Task: estimate the r²SCAN result for neutral Ni_Ru in RuPt₂NiAl₄ (No. 139) (32-atom supercell, referenced to the pure elements).
Answer: energy of formation 0.76 eV